Simulation summary

formula, space group, method, bulk modulus B0 [GPa]
rhombohedral Ru2PtNiAl4, R-3m, DFT-PBEsol, 207
tetragonal Hf5Ru4Co, P4/mmm, PET-OMat-S (machine-learned potential), 184
monoclinic Mg10Ag12CdPb, C2/m, PET-OMat-S (machine-learned potential), 60
orthorhombic Sc3Ni3LiZn2Al3, Imm2, DFT-PBEsol, 111
BaMgPt2In, I-4m2, DFT-HSE06, 74
monoclinic Ga3TeSeS, Cm, PET-OMAD-S+D3(BJ) (machine-learned potential), 37
orthorhombic La2AgAuGa4, Amm2, PET-OMat-S (machine-learned potential), 69
CaVCrB6, Imm2, DFT-PBEsol, 215
hexagonal Zr6CoIn2, P-62m, MACE-MPA-0 (machine-learned potential), 102
Y2TaNbN4O2, C2, DFT-PBEsol, 211
monoclinic FeCoNi3Pt3, C2/m, EAM (force field), 202
CaZnSiGeN4, I-4, MACE-MPA-0 (machine-learned potential), 151
monoclinic ordered Hf0.25Zr0.75Si2, Cm, DFT-PBEsol, 136
orthorhombic BaAg5Zn2, Immm, DFT-PBEsol, 67
hexagonal Nb2Mn3Al, P6_3/mmc, PET-OMat-S (machine-learned potential), 176
orthorhombic WMo2Si6, Fmmm, DFT-PBEsol, 224
orthorhombic Ba2Sr6Mg, Immm, PET-MAD-S 1.6 (machine-learned potential), 14
cubic Sr2ZnSeO6, Fm-3m, MACE-MPA-0 (machine-learned potential), 129
hexagonal WNi2, P6/mmm, MEAM (force field), 320
CrIn2Se2S2, Imma, PET-OMat-S (machine-learned potential), 52
trigonal K2AgVCl6, P-3m1, SevenNet-0 (machine-learned potential), 15
ScPd7Ge2, I4/mmm, DFT-PBEsol, 166
PdNi4, I4/m, DFT-PBEsol, 221
tetragonal BaSr8Ca4, I4/m, SevenNet-l3i5 (machine-learned potential), 13
TiNiGe half-Heusler, -, PBE0, 166
tetragonal LaPd4Ge2, P4_2/mnm, PET-OMat-S (machine-learned potential), 121
monoclinic Co4NiCu2, C2/m, PET-OMat-S (machine-learned potential), 176
monoclinic Ti5SeS3, Cm, PET-OMAD-S (machine-learned potential), 95
RbAgAu2Se2, C2/m, DFT-HSE06, 10
triclinic MgGa2SeSTe2, P1, DFT-PBEsol, 32
tetragonal ordered Ga0.2Al0.8Sb, I-4m2, PET-MAD-S 1.6 (machine-learned potential), 51
tetragonal ZnPbSe2, P4/mmm, DFT-r2SCAN, 57